According to rev-vdW-DF2, the reaction Ru(EtCp)(dmpd)* → Ru(dmpd)* + (EtCp)* on Ru(0001) precovered with 7.5 NH per nm² (1.59 nm² cell, dmpd: 2,4-dimethylpentadienyl) (remark: this method missed its lab check on clean surfaces' barriers; the layer has a lower arrangement that the search missed; DFT didn't follow the whole path; it binds differently on the clean surface; the clean surface's value is doubtful) has an energy of the transition state less that on the clean surface, both relative to the gas of 1.47 eV.